1. HfTaS3Se in Pm: HSE06+D3(BJ) theoretical band gap 0.00 eV
2. Fe3Ga2 in R-3m, (11-20) surface, 6.1 Å film: HSE12 theoretical band gap 0.00 eV